Calculated properties

r2SCAN+rVV10 run on tetragonal PbTiO3(001) thin film (space group P4mm) with iron (001) top and bottom electrodes shorted together, 17 cation planes thick, ending in TiO2, bcc Fe strained to fit the film, abrupt single-domain model, at the interface that the polarization points away from (remark: not checked against measurements) finished: 2D density of O(film)···Fe(electrode) close contacts = 13.3 per nm², shortest O(film)–Fe(electrode) distance = 1.92 Å, average O(film)–Fe(electrode) contact distance = 1.92 Å, 2D density of Ti(film)···Fe(electrode) close contacts = 26.6 per nm², shortest Ti(film)–Fe(electrode) distance = 3.00 Å, average Ti(film)–Fe(electrode) contact distance = 3.00 Å